Within r²SCAN, ThNiIn (space group P-62m) is found to have a ħω_ph at 50% of cumulative ρ(77 K) of 8.8 meV.
LaCuSi (space group P6₃/mmc) was studied in r²SCAN, where its ħω_ph at 50% of cumulative ρ(77 K) equals 12 meV.
Within PBEsol+SOC, Y2BiSb (space group R-3m) is found to have a ħω_ph at 50% of cumulative ρ(77 K) of 13 meV.
NiAs-type TiAs was studied in r²SCAN, where its ħω_ph at 50% of cumulative ρ(77 K) equals 16 meV.
SnP₃ (space group R-3m) was studied in r²SCAN, where its ħω_ph at 50% of cumulative ρ(77 K) equals 12 meV.
Sc₄Sb₃Se (space group Cmmm) was studied in r²SCAN, where its ħω_ph at 50% of cumulative ρ(77 K) equals 19 meV.
Within r²SCAN, Pd3Te2 (space group Cmcm) is found to have a ħω_ph at 50% of cumulative ρ(77 K) of 8.3 meV.
MgTa₃Ru₄ (space group I4/mmm) was studied in PBEsol+SOC, where its ħω_ph at 50% of cumulative ρ(77 K) equals 16 meV.
La2MgGa7 (space group P-4m2) was studied in r²SCAN, where its ħω_ph at 50% of cumulative ρ(77 K) equals 9.7 meV.
CaMg₂Zn₉ (space group R-3m) was studied in r²SCAN, where its ħω_ph at 50% of cumulative ρ(77 K) equals 13 meV.
Within r²SCAN, Sr2PdPt3Al4 (space group P-4m2) is found to have a ħω_ph at 50% of cumulative ρ(77 K) of 7.8 meV.
Within r²SCAN, BaAl₂Ge₂ (space group I4/mmm) is found to have a ħω_ph at 50% of cumulative ρ(77 K) of 10 meV.
HfPtAl (space group P-62m) was studied in r²SCAN, where its ħω_ph at 50% of cumulative ρ(77 K) equals 12 meV.
Within r²SCAN, epsilon-NiIn (space group P6/mmm) is found to have a ħω_ph at 50% of cumulative ρ(77 K) of 14 meV.
NbNi₆Al (space group P4/mmm) was studied in r²SCAN, where its ħω_ph at 50% of cumulative ρ(77 K) equals 19 meV.
Within PBEsol+SOC, AsTe (space group Fm-3m) is found to have a ħω_ph at 50% of cumulative ρ(77 K) of 12 meV.
Within r²SCAN, Ba₄PtGa₃ (space group Pmm2) is found to have a ħω_ph at 50% of cumulative ρ(77 K) of 5.7 meV.
Within r²SCAN, SrRh₂B₂ (space group Fddd) is found to have a ħω_ph at 50% of cumulative ρ(77 K) of 15 meV.
Within PBEsol+SOC, HfGe (space group Fm-3m) is found to have a ħω_ph at 50% of cumulative ρ(77 K) of 8.3 meV.
ordered Hf₀.₅Zr₀.₅C (space group P4/mmm) was studied in r²SCAN, where its ħω_ph at 50% of cumulative ρ(77 K) equals 18 meV.
beta′-CuZn was studied in r²SCAN, where its ħω_ph at 50% of cumulative ρ(77 K) equals 10 meV.
Zr5CuBi3 (space group P63/mcm) was studied in r²SCAN, where its ħω_ph at 50% of cumulative ρ(77 K) equals 10 meV.